Computed values

With r2SCAN meta-GGA, we obtain for HfNb3Mn4 (P4/mmm) an optical dielectric constant (real part, 633 nm) of 18 and an Im(ε) at 633 nm of 39.